Task: estimate the LDA result for Na2TlPS4 (space group I-42m).
Answer: relative permittivity ε_r (electronic contribution, averaged over directions) 5.124, directionally averaged long-wavelength refractive index 2.264 and n_e − n_o 0.140

Q: What does HSE12s give for rhombohedral LaYSeS (space group R3m, rhombohedral)?
A: The V/N is 24 Å³ per atom.

Q: What does PET-OMat-S (machine-learned potential) give for hexagonal NbW4RuC6 (space group P-6m2, hexagonal)?
A: The minimum optical phonon frequency ω_min at the Γ point (imaginary modes negative) is 60.62 cm^-1.

Task: estimate the SCAN result for tetragonal Hf3TaC4 (space group P4/mmm, tetragonal).
Answer: V/N 12 Å³ per atom